DFT results

Compound	Symmetry	System	Functional	Remark	Result
reaction in water of the H2PO4⁻ anion with the silicon nitride model compound SiF3-N(SiH3)2 to break the Si–N bond	-	with 3 extra explicit water molecules and 1 M etchant, via an associative route	ωB97M-V/C-PCM//B3LYP-D4	this method missed its lab check	relative Gibbs energy of the pre-reactive complex (25 °C, separated reactants as zero) 32.9 kJ mol⁻¹; first transition-state free energy referenced to the reactants at infinite separation (silicon–oxygen bond formation, 25 °C) 40.1 kJ mol⁻¹; G(first intermediate, adduct) − G(separated reactants) at 25 °C 38.1 kJ mol⁻¹; relative Gibbs energy of TS2 (hydrogen transfer, 25 °C, separated reactants as zero) 41.9 kJ mol⁻¹; second-intermediate free energy referenced to the free reactants (adduct, 25 °C) -22.7 kJ mol⁻¹; free energy of the Si–O bond-forming transition state TS3 relative to the isolated reactants at 25 °C 3.5 kJ mol⁻¹
hexafluoroacetylacetone (enol) adsorbed on amorphous Si2N2O with 1.7 NH2, 3.4 OH and 3.4 NH per nm²	-	coverage 0.85 per nm², reacted: split into C5HO2F6 (unbound) and H (on N), 1 O-H bond opened	HSE06-D3//r²SCAN+rVV10	not checked against measurements; one small patch, and a learned potential made the glass; the surface is metastable, as it has a lower form; other products may be lower	E_ads for reactive adsorption from the gas phase (negative if exothermic) -0.91 eV
an isolated pair of neutral F and Fe atoms	-	lowest electronic state found, head-on collision, by centre-of-mass energy	scalar-relativistic ωB97M-V	not checked against measurements	closest-approach distance at 1 eV 1.309 angstrom; closest-approach distance at 3 eV 1.262 angstrom; closest-approach distance at 10 eV 1.153 angstrom; closest-approach distance at 30 eV 0.992 angstrom; closest-approach distance at 100 eV 0.757 angstrom; closest-approach distance at 300 eV 0.564 angstrom
HfAl	Cmcm	0.2 at.% Hf-rich	PBEsol + transition-state theory with r²SCAN vibrations	the same calculation in r2SCAN missed its lab check on diffusion in compounds; a lower path may exist	Ea of the formula-unit net-transport diffusivity (not tracer) at 300 °C, ∥ b 4.99 eV; lg(D∥b/(cm²/s)) for net, non-tracer transport of complete formula units, T = 100 °C -66.6; lg(D∥b/(cm²/s)) for net, non-tracer transport of complete formula units, T = 300 °C -43.4; lg(D∥b/(cm²/s)) for net, non-tracer transport of complete formula units, T = 400 °C -36.9